Computed values

Compound  Space group  Case  Theory  Binding energy for single-H insertion [eV]  Volume occupied by a single inserted H atom [Å^3]  M_tot(host cell + one H atom) − M_tot(host cell) [Bohr magnetons]
orthorhombic N50Nb29  Amm2, orthorhombic  hydrogen interstitial  DFT-r2SCAN  2.52  -0.4  -0.91